Calculated properties

| Compound | Space group | System | Theory | Remark | Result |
|---|---|---|---|---|---|
| nickel (Ni) | Fm-3m | freestanding 1.4 nm (111) film, decomposed using atomic-sphere projections, conduction along [10-1] at 300 K, film of 7 atomic planes | GGA-PBEsol | - | proportion of the total ballistic conductance G_bal in atomic plane 1, counting from the top 15.2 %; proportion of the total ballistic conductance G_bal in atomic plane 2, counting from the top 14.0 %; proportion of the total ballistic conductance G_bal in atomic plane 3, counting from the top 13.7 %; proportion of the total ballistic conductance G_bal in atomic plane 4, counting from the top 14.2 % |
| the reaction O2* → 2 O* on Ru(10-15) precovered with 1.2 dmpd per nm² | - | 1.69 nm² cell, dmpd: 2,4-dimethylpentadienyl | rev-vdW-DF2 | - | oxygen–oxygen distance in the transition structure (bond being broken) 1.55 Å; magnitude of the TS imaginary frequency with the slab atoms held fixed 424 1/cm; Q_ads^TS (Bader, net) -0.93 e; ZPE correction to the forward barrier -0.03 eV |
| alpha-quartz SiO2 | P3221 | Mg on Si's site next to Mg on Si's site, charge -1, spin 1/2, about C1 symmetry, nucleus: Si with 4 O at 1.60 to 1.70 Å, 2.63 Å from the atom with the most spin | DD-PBE0 on HSE06 geometries | - | Voronoi spin population of the atom 0.002 electrons |
| In2O3 with an amorphous structure | - | O atom (bonded to 4 In; 2.58 Å from the defect) at an O vacancy (charge 0; the missing O was bonded to 4 In; nearest metals In at 1.8 Å, In at 1.9 Å, In at 2.2 Å, In at 2.9 Å and In at 3.5 Å) | r²SCAN | such values missed their lab check; a learned potential made the glass; it may ionize in a larger cell | C_Q(¹⁷O) 3.01 MHz; quadrupolar asymmetry parameter η_Q 0.64 |
| Si(100)-2×1 surface saturated with H–Si–Si–OH dimers, all oriented the same way within a row | - | C atom (in a molecule with no bond to the surface; bonded to 3 H and C) of intact adsorbed SiMe3(OEt), coverage 0.85 × 10¹⁴ cm⁻² | r²SCAN ΔSCF on r²SCAN+rVV10 geometries | its lab check passed, but had no case like this; the surface is metastable, as it has a lower form | C 1s binding energy (referenced to the vacuum level of the adsorbate-free surface, calibrated to one measured line) 290.25 eV |
| amorphous In-Ga-Zn oxide (In:Ga:Zn = 2:3:1) | - | In atom (bonded to 5 O; 2.40 Å from the defect) at an O vacancy (charge +2; the missing O was bonded to 2 In, 1 Ga and 1 Zn; nearest metals In at 2.0 Å, Zn at 2.0 Å, In at 2.4 Å, Ga at 2.6 Å and Ga at 3.6 Å) | HSE06 on r²SCAN geometries | such values missed their lab check, which had only other elements; a learned potential made the glass | ¹¹⁵In C_Q 359 MHz |
| amorphous Ga-Zn oxide (Ga:Zn = 5:1) | - | O atom (bonded to 3 Ga; 2.64 Å from the defect) at interstitial H (charge -1; as H on metal; nearest metals Ga at 1.6 Å, Ga at 2.1 Å, Ga at 2.5 Å, Ga at 3.0 Å and Ga at 3.7 Å) | LAK on r²SCAN geometries | such values missed their lab check; a learned potential made the glass; usually not the lowest form at this charge; includes a lasting rearrangement of the glass; the sign means little, as η is near 1 | C_Q(¹⁷O) -4.36 MHz |
| alpha-aluminum oxide | R-3c | pair made of Cl on the O site and Y on the Al site, lowest formation energy configuration for each q | HSE | the supercell may bias an open shell's anisotropy; not checked against measurements | lowest principal elastic dipole moment at charge +2 and E_F = E_v (positive sign: defect expands the lattice) 30.7 eV; P_2 (principal elastic dipole components ordered P_1 ≤ P_2 ≤ P_3, positive = expansive), q = +2, E_F = E_VBM 37.1 eV; P_max(q = +2, E_F = E_VBM), largest eigenvalue of the elastic dipole tensor (positive = expansion) 50.9 eV |
| atomic S adsorbate on the Ti(0001) slab | - | most favorable site, 1.9 S atoms nm⁻² | rev-vdW-DF2 | magnetic, but relaxed without spin | S z-coordinate relative to the top atoms of the clean slab (positive towards vacuum) 1.54 Å; distance between S and the closest Ti atom 2.36 Å; Bader charge of the sulfur atom -1.17 e |
| N-adatom 2×2 surface of GaN(0001), covered with H | - | reaction NH2(g) + H* → NH3(g) (abstraction by a radical) at a surface N adatom, A = 1.05 nm² per surface cell | r²SCAN+rVV10 | the saddle covers only part of the step; the saddle may be that of another motion | zero point energy correction to the activation barrier from the path's start -0.09 eV; zero-point correction to E_TS, with the separated reactants as the zero of energy 0.12 eV |
| Ir(111), with a quarter layer of O in fcc hollows (2×2) | - | C atom (bonded to H and 2 C, and to O of the surface) of intact adsorbed CpH, coverage 0.98 per nm² | PBEsol ΔSCF on r²SCAN+rVV10 geometries | not checked against measurements; a bond of the surface opens | core-level C 1s binding-energy shift (relative to C bonded to H and 2 C in gaseous CpH, 1.35 and 1.50 Å from its heavy neighbours, after adding the adsorbate-free surface's work function) 1.01 eV |
| reaction Zr(N(CH3)2)3(Cp)* → Zr(cyclo[CCHCHCHCH])(N(CH3)2)3* + H* on Al-terminated D023-ZrAl3(110) | - | - | harmonic transition-state theory on RPBE//rev-vdW-DF2 | the reactant is unbound in this method, so this means little | lg(k_fwd/s⁻¹) at 200 °C 6.5; lg(k_fwd/s⁻¹) at 300 °C 7.8; lg(k_fwd/s⁻¹) at 400 °C 8.7 |
| amorphous indium zinc oxide with an atomic In:Zn ratio of 2:1 | - | O atom (bonded to 1 In and 2 Zn; 3.24 Å from the defect) at an O vacancy with one H 4.4 Å away (charge -1; as H on metal; the missing O was bonded to 2 In and 2 Zn; the metals nearest to the vacant site are In at 1.8 Å, In at 2.0 Å, Zn at 2.2 Å, Zn at 3.2 Å and In at 3.5 Å) | LAK on r²SCAN geometries | such values missed their lab check; a learned potential made the glass; the structure isn't a minimum in HSE06; it may ionize in a larger cell; metals trap two of the electrons, and in HSE06 such forms are almost never as stable as charge +1 | C_Q(¹⁷O) 4.52 MHz |
| clean Al(111) surface | - | band of the Mo-Cl stretch of Cl bonded to Mo (mixed with the Al-Cl stretch of Cl bonded to Al and Mo; one mode per cell) at the reacting site after the step MoO2Cl2 → MoO2Cl* + Cl*, in-plane cell area of 1.1 nm² | GGA-PBEsol | such values missed their lab check in r2SCAN+rVV10; the product may have lower forms | harmonic frequency ω 376 1/cm |
| SiH3* on Ni/Si-terminated NiSi(111) with 1.9 EtCp/nm² | - | in-plane cell area 1.54 nm² | rev-vdW-DF2 | - | Bader net charge Q_ads -0.06 e; change in work function due to adsorption 0.15 eV; highest harmonic vibrational frequency of the adsorbate 2121 1/cm |
| AlCl3 adsorbed on Al/Sc-terminated Al3Sc(111) precovered with 4.3 N(CH3)2 per nm² | - | 1.16 nm² cell | RPBE//rev-vdW-DF2 | the same calculation in rev-vdW-DF2 missed its lab check on clean surfaces; the layer rearranges into a higher form than its reference, and a lower one may exist | surface binding energy of the adsorbate, E_b (negative if bound) 0.25 eV |
| clean Mo(110) surface | - | surface Mo atom (bonded to 10 Mo, and to F and Ta of the adsorbate; level with the adsorbate-free surface's top heavy atom) beside intact adsorbed TaF5, coverage 0.89 × 10¹⁴ cm⁻² | r²SCAN on r²SCAN+rVV10 geometries | partly dissociated, with a bond stretched by over 18% | ground-state QTAIM charge of Mo 0.03 e; net Bader charge of the core-ionized molybdenum atom, core-hole charge included -0.43 e |
| Aurivillius-phase SBT | Cmc21 | Pt on the Ta site | r²SCAN with HSE06 band edges | spin-orbit coupling matters here, and is left out; less sure for a partly filled d or f shell; a lower state may be missing; the host's gap is unsure | ε(−3/−1) − E_v 3.40 eV; E_c − ε(−3/−1) 0.37 eV |
| gas-phase ligand exchange between PtF6 and BCl3 to form PtClF5 and BCl2F | - | - | PW6B95-D3(BJ)//ωB97X-D3(BJ) | not checked against measurements; strong spin-orbit coupling is left out | heat of reaction ΔH at 298 K -145.7 kJ mol⁻¹ |
| SiH3N(CH3)2 adsorbed on Ru/Si-terminated CsCl-type RuSi(110) precovered with 2.1 tmm per nm² | - | 0.97 nm² cell, tmm: trimethylenemethane | rev-vdW-DF2 | this method missed its lab check on clean surfaces; an adsorbed state may be short-lived; it may split as it lands | surface binding energy of the adsorbate, E_b (negative if bound) -1.85 eV; adsorption energy relative to that on the clean surface (positive = destabilized) 0.26 eV |
| polar orthorhombic (Pca21) ZrO2 with Lu on 6.25% of the cation sites and compensating vacancies on 1.56% of the O sites | - | clamped to the polar phase's (001) plane at +2% biaxial strain, in its own lowest orientation, one quasi-random Zr30Lu2O63 cell | r²SCAN | not checked against measurements | pseudocubic short-axis length 5.027 Å; intermediate pseudo-cubic cell parameter 5.184 Å; maximum pseudocubic lattice parameter 5.395 Å |
| bulk crystalline SnF4 | I4/mmm | etch reaction SnF4(s) + 3 HBr(g) → SnFBr3(g) + 3 HF(g) | rev-vdW-DF2//r²SCAN+rVV10 | only r2SCAN+rVV10 has a lab check's verdict | total reaction energy per atom removed -0.22 eV |
| amorphous In-Ga-Zn oxide (In:Ga:Zn = 5:1:3) | - | O atom (bonded to 1 In, 1 Ga and 1 Zn at 1.79 to 2.10 Å), defect-free, quenched sample 5 | HSE06 on r²SCAN geometries | such values missed their lab check; a learned potential made the glass | C_Q(¹⁷O) 4.69 MHz |
| Si vacancy near the Si3N4/Si(111) interface | - | Si side of interface 1, depth 7.0 Å, site with 4 Si neighbors, E_F = E_VBM of Si, Si reference | HISS | one site in one model; a nearby site is lower; a lower state of another sort isn't counted; not converged with the cell's size; not checked against measurements | ΔE_f, charge state -2 7.13 eV |